When tetragonal Pb₂RbCsI₆ [P4/mmm] is calculated with GGA-PBEsol, the formation energy is -1.14 eV per atom.
When cubic bismuth arsenide (BiAs) [F-43m] is calculated with PET-MAD-S 1.6 (machine-learned potential), the formation energy is 0.35 eV per atom.
We ran LDA on ZrSi2GeO8 [P-1] (remark: doubtful: it includes the strain energy of another functional's geometry) and found that its formation energy is -2.88 eV per atom.
We ran GGA-PBEsol on hexagonal BaNa₄CS [P-6m2] and found that its formation energy is 0.15 eV per atom.
We ran GGA-PBEsol on Sn2Ta2O7 [Fd-3m] and found that its formation energy is -2.28 eV per atom.
In experiments on NbN (phase not stated), the formation enthalpy is -236.4 kJ/mol (298.15 K). We ran optB88-vdW on delta-niobium(III) nitride and found that its formation energy is -1.22 eV per atom.
We ran GGA-PBEsol on TiNi2Ag [Fm-3m] and found that its formation energy is -0.16 eV per atom.
We ran GGA-PBEsol on Ta3Nb3Si2 [R32] and found that its formation energy is -0.36 eV per atom.
When trigonal Sn₆CuPd₅ [P-3m1] is calculated with r²SCAN, the formation energy is -0.41 eV per atom.
We ran SevenNet-l3i5 (machine-learned potential) on MnFe2Co8Ni [Cmm2] and found that its formation energy is 0.09 eV per atom.
We ran PET-MAD-S 1.6 (machine-learned potential) on trigonal GaInN₂ [P3m1] and found that its formation energy is -0.32 eV per atom.
When monoclinic AlIn₂Cu₃O₆ [C2/m] is calculated with GGA-PBE, the formation energy is -1.40 eV per atom.
We ran GGA-PBEsol on orthorhombic OsK₂Cl₄Br₂ [Imm2] and found that its formation energy is -1.13 eV per atom.
Measurements on Nb2O5 (phase not stated) find a formation enthalpy of -1945.4 kJ/mol. We ran GGA-PBE on orthorhombic diniobium pentoxide (Nb₂O₅) [Pbam] (remark: doubtful: it includes the strain energy of another functional's geometry) and found that its formation energy is -2.67 eV per atom.
We ran revTPSS on CdSn2O5 [Cmcm] (remark: doubtful: it includes the strain energy of another functional's geometry) and found that its formation energy is -1.55 eV per atom.
We ran rev-vdW-DF2 on hexagonal ZnCaGeSb₂ [P-6m2] and found that its formation energy is -0.26 eV per atom.